First-principles data

Task: estimate the HSE06-D3(BJ)//r2SCAN+rVV10 result for the ligand transfer F* + Sn(CH3)4 → CH3* + SnF(CH3)3, which hands CH3 to a top Si atom (originally bonded to 3 O and 1 F) on α-cristobalite SiO2(101) with 4.9 F per nm² (1.63 nm² cell) (remark: r2SCAN+rVV10 missed its lab check on barriers).
Answer: activation energy E_a, referenced to the adsorbed state 1.87 eV, E_TS relative to the separated reactants 1.41 eV, reverse reaction barrier with the products still adsorbed 1.73 eV and overall barrier including desorption (largest rise from any state to a later one) 1.87 eV

Q: What does r2SCAN on HSE06 geometries give for a pair made of silicon-site boron and silicon-site magnesium in 4H-SiC (4H polytype, charge 0, spin 3/2, on the quasi-cubic site of Si and the quasi-cubic site of Si, about C1 symmetry, nucleus: C with 3 Si at 1.85 to 1.87 Å and 1 Mg at 2.15 Å, 3.63 Å from the atom with the most spin) (remark: the ground state is unsure; in a test radical the isotropic part was over 25% off the all-electron value)?
A: The ¹³C Fermi contact term a is 17.1 MHz and the dipolar ¹³C hyperfine coupling constant T (A∥ = a_iso + 2T) is 11.1 MHz.

Q: What does HSE06 give for a pair made of hafnium-site strontium and a vacancy on the oxygen sublattice in ordered Hf0.5Zr0.5O2 (space group Pc) (alloy with ordered site occupancies, energetically preferred defect structure taken separately for each charge) (remark: not checked against measurements)?
A: The relaxation volume of the defect with charge 0 is 9.3 Å^3, the slope of the defect formation energy versus biaxial strain in the (001) plane (tensile positive) for charge state 0 is -113 meV/% and the strain coefficient of the formation energy for uniaxial stress along [100], tension positive, charge state q = 0 is -57 meV/%.

Task: estimate the r2SCAN on HSE06 geometries result for gallium-site iridium in hexagonal GaN (charge -1, spin 3/2, about C3v symmetry, nucleus: Ga with 4 N at 1.90 to 1.97 Å, 3.15 Å from the atom with the most spin, mean of 3 alike).
Answer: C_Q(⁶⁹Ga) -12.2 MHz and net spin within the atom's Voronoi cell 0.010 electrons

Q: What does DD-PBE0 on HSE06 geometries give for a pair made of germanium at a substitutional site and interstitial carbon in diamond (C) (charge -1, spin 1/2, about Cs symmetry, nucleus: C with 4 C at 1.38 to 1.55 Å, 1.38 Å from the atom with the most spin)?
A: The ¹³C Fermi contact term a is -22.3 MHz, the dipolar ¹³C hyperfine coupling constant T (A∥ = a_iso + 2T) is -1.73 MHz and the net spin within the atom's Voronoi cell is 0.005 electrons.

Task: estimate the HSE06 result for a pair made of aluminum-site hafnium and aluminum-site lithium in wurtzite AlN (minimum-energy configuration at every charge state) (remark: not checked against measurements).
Answer: (+/0) donor level above the valence band 0.70 eV, pressure coefficient of the energy separation from the VBM up to the (+1/0) level -4 meV/GPa and d[E_C − ε(+1/0)]/dP 48 meV/GPa

Task: estimate the HSE06 result for a Ge vacancy defect near the (001) Ge/SiO2 interface (3.4 Å from interface 1 into the Ge, bonded to 4 Ge atoms) (remark: one site in one model; shallow levels aren't counted).
Answer: charge state of lowest formation energy with E_F at the germanium valence band edge -1 e and q at E_F = E_CBM of Ge -2 e

Task: estimate the LAK on r2SCAN geometries result for an O atom (bonded to 3 In and 1 Ga; 2.77 Å from the defect) at an O vacancy with one H 3.0 Å away (charge +1; as H on metal; the missing O was bonded to 2 In and 2 Ga; the metals nearest to the vacant site are In at 2.2 Å, Ga at 2.4 Å, Ga at 2.4 Å, In at 2.8 Å and Ga at 3.4 Å) in amorphous In-Ga oxide (In:Ga = 1:1) (remark: such values missed their lab check; a learned potential made the glass).
Answer: oxygen-17 quadrupolar coupling C_Q 2.23 MHz

Q: What does RPBE on r2SCAN geometries give for Ir migration by the vacancy mechanism in Ti2AlC (space group P63/mmc) (on Al's site, paired with a vacancy of Al) (remark: not checked against measurements; activation energies built on it missed their lab check)?
A: The in-plane migration barrier, (001) plane is 0.90 eV and the highest saddle-point energy for solute jumps, relative to the most stable solute–vacancy pair is 0.43 eV.

Q: What does B3LYP-D4/C-PCM with no outer waters give for [Bi(C6H6O7)(H2O)5]⁺(aq) (distorted dodecahedral, singlet, ligand bound by 1 alcohol OH and 2 carboxyl O, protonated at carboxyl O and coordinated alcohol O; ligand, in any protonation state: citrate)?
A: The minimum Bi–O_carboxyl bond distance is 2.296 Å, the d_max(Bi–O_carboxyl) is 2.301 Å, the r(Bi–OH), ligand alcohol is 2.489 Å, the r_min(Bi–O_water) is 2.522 Å and the maximum Bi–O(water) bond length is 2.680 Å.

Task: estimate the r2SCAN on r2SCAN+rVV10 geometries result for a Zr atom (in C12H33N4Zr; bonded to 4 N, and to 2 O of the surface) of reacted Zr(NEtMe)4 (turned into C12H33N4Zr (with H from the slab, on Ga and O)) on amorphous InGaZnO4 surface at a coverage of 6.9 OH per nm² (areal coverage of 0.43 per square nanometer) (remark: one small patch, and a learned potential made the glass; the surface is metastable, as it has a lower form; other products may be lower).
Answer: ground-state Bader charge of Zr 2.50 e, Bader atomic charge q(Zr) in the core-hole final state, hole charge counted 2.44 e and adsorbate Bader electron gain in the core-hole state (overstates charge transfer) 0.34

Q: What does binary-encounter-Bethe (BEB) theory on G0W0 levels//ωB97X-D3(BJ) give for gaseous IrFCl3 (name: trichlorofluoroiridium) (remark: not checked against measurements)?
A: The maximum total electron ionization cross section σ_max is 16.3 Å² and the energy of the electron-impact ionisation cross-section maximum is 78 eV.

Task: estimate the PBEsol ΔSCF on r2SCAN+rVV10 geometries result for an N atom (in a molecule with no bond to the surface; bonded to H, C and N; donating an H bond to O) of intact adsorbed 1,2,4-triazole on hydroxylated α-Al2O3(0001), with 15.3 bridging OH per nm² (coverage 0.73 per nm²).
Answer: binding energy E_b of the nitrogen 1s level with respect to the vacuum level of the surface without adsorbates (calibrated to one measured line) 405.49 eV

Q: What does HSE06 + one-dimensional multiphonon theory give for a pair made of oxygen-site nitrogen and hydrogen at an interstitial site in wurtzite ZnO (space group P63mc) (total magnetic moment 1 μB for q = +3 and 0 μB for q = +2) (remark: one charge is never the lowest (negative U); the pair isn't bound at some charges; other routes probably dominate; such values missed their lab check badly, and real capture can be far faster)?
A: The electron capture cross-section σ_n at room temperature via direct multiphonon emission, defect charge q = +3 before capture is 9.7e-19 cm², the electron capture cross-section σ_n at 150 K via direct multiphonon emission, defect charge q = +3 before capture is 4.8e-19 cm², the electron capture cross-section σ_n at 450 K via direct multiphonon emission, defect charge q = +3 before capture is 1.8e-18 cm², the electron capture coefficient C_n at room temperature by direct multiphonon capture, initial charge state +3 is 2.3e-11 cm³/s and the local Arrhenius activation energy of the electron-capture cross-section σ_n at about 300 K, trap charge +3 before capture is 0.04 eV.

Q: What does r2SCAN give for polar orthorhombic (Pca21) ZrO2 with Al on 6.25% of the cation sites and Cl on 3.12% of the anion sites (stress-free, one quasi-random Zr30Al2O62Cl2 cell, lowest unconstrained path found for polarization reversal in 32 formula units) (remark: not checked against measurements)?
A: The activation barrier for ferroelectric switching is 61.5 meV per formula unit.

Task: estimate the RPBE result for lattice diffusion of Pt in fcc Ir (remark: the same calculation in r2SCAN missed its lab check).
Answer: diffusion activation energy Q, including any defect formation 3.91 eV